DFT results

| Formula | Symmetry | Functional | ħω_ph at 50% of cumulative ρ(77 K) [meV] |
|---|---|---|---|
| Au1 In3 Ir2 Y3 | P-62m | PBEsol with spin–orbit coupling | 11 |
| Au1 Hf1 Pd1 Pt1 | I-4m2 | PBEsol with spin–orbit coupling | 13 |